DFT results

ZrO2 in the antipolar orthorhombic phase, space group Pbca (No. 61), coherent with the (001) plane of the polar phase at -1% biaxial strain, in its own most stable orientation | r²SCAN+rVV10 | mean Zr charge state from Bader partitioning, positive for electron loss 2.69 e | mean O charge state from Bader partitioning, positive for electron loss -1.34 e